Computed values

Compound  Symmetry  Case  Functional  Remark  Result
Al(C2H5)3* → Al(C2H5)2* + C2H5* over Al3Sc(111) terminated by Al and Sc, N(CH3)2 precoverage 3.4 nm⁻²  -  1.16 nm² of surface per periodic cell  harmonic transition-state theory on r2SCAN+rVV10//rev-vdW-DF2  the same calculation in rev-vdW-DF2 missed its lab check on clean surfaces' barriers; the layer rearranges into a higher form than its reference, and a lower one may exist; any barrier to entering the layer is left out; may be too fast, as any rise to the separated fragments isn't counted  log10 of the reactive uptake coefficient at 300 °C, excluding site blocking by the layer -9.3
Li/In co-substituted wurtzite ZnO with cation-site fractions of 25% Li and 25% In  -  σ = 0, Zn24Li12In12O48 SQS (one configuration), lowest path found for P reversal of 48 f.u., no constraint on the path  HSE06 on r2SCAN+rVV10 geometries  -  theoretical energy band gap (at the transition state) 1.98 eV
amorphous indium gallium zinc oxide with an atomic ratio of In:Ga:Zn = 10:1:1  -  O atom (neighbours In at 2.11 Å (which has 5 O), In at 2.18 Å (5 O), In at 2.19 Å (5 O), In at 2.25 Å (6 O)), quenched, defect-free, sample ID 7  r2SCAN ΔSCF  not checked against measurements; a learned potential made the glass  O 1s XPS binding energy shift vs. the mean over O atoms in the defect-free film -0.11 eV
an O vacancy with added 2 H near the interface of Al2O3 on GaN(0001)  -  0.8 Å into the amorphous Al2O3 from interface 1, the Ga face, (0001), of GaN against Al2O3  HSE  one site in one model  total spin magnetisation in charge state +2 0.00 μ_B
Ti(0001) (clean surface)  -  ordered monolayer of the carboxylic acid C11H5F17O2 (R-COOH → RCOO* + ½ H2, R = 1H,1H,2H,2H-perfluorodecyl), Γ = 2.25 molecules nm⁻², 1/cell  rev-vdW-DF2  this kind of calculation missed its lab check; r2SCAN+rVV10's magnetism here may be an artefact; such tilts were far too large; a carboxylate has bent over, and binds through its carbon too; without spin, though the layer may be magnetic  angle between the chain axis and the surface normal 60 degrees
near-interface V_Si in the ZrO2/SiO2/Si(001) gate stack  -  on the Si side, 7.2 Å from interface 1 (SiO2 on the top (001) face of Si), site with 4 Si nearest neighbors  HSE  one site in one model; one charge is only metastable; a nearby site is lower; a lower state of another sort isn't counted; this method missed its lab check  Fermi energy relative to the Si VBM at which charge states +2 and +1 are equally stable -0.10 eV; CTL (+2/+1) depth below the Si CBM 1.23 eV; trap energy ET − EV for the +2/+1 transition, with respect to the a-SiO2 valence band 3.88 eV; EC − Et (+2/+1, a-SiO2) 3.59 eV; trap energy ET − EV for the +2/+1 transition, with respect to the a-ZrO2 valence band 3.00 eV; EC − Et (+2/+1, a-ZrO2) 2.06 eV
W  Pm-3n  Nb on W's site, the lowest of the inequivalent sites  optB86b-vdW on r2SCAN geometries  not checked against measurements  dissolution energy of Nb, referenced to bulk Nb -0.12 eV
orthorhombic (Pca2_1) Hf0.5Zr0.5O2(001) ferroelectric capacitor with O-terminated RuO2(100) electrodes at zero bias  -  8 cation planes thick, ordered alloy, rutile RuO2 strained to fit the film, abrupt single-domain model, polarization counted from cubic fluorite, with 1/2 O removed and 1/2 F added for each outermost cation at its top interface, polarized toward the top interface, at the interface that the polarization points away from  r2SCAN+rVV10  not checked against measurements; an electrode reconstructed; the film reconstructed here  vertical distance between the outermost film cations and the electrode's surface plane 1.70 Å; interface-plane rumpling on the electrode side 0.40 Å; Q_Bader/A of the electrode's nearer half -0.82 e/nm²; average Bader charge per O atom in the film's outermost O layer -1.05 e; height of the film's outermost O atom relative to its last cation plane 1.53 Å